[rev-vdW-DF2] Ge7Si (No. 115), [100] axis strained uniaxially by +2%: strain energy = 2.518 meV atom⁻¹, uniaxial tensile stress (negative in compression) = 1.909 GPa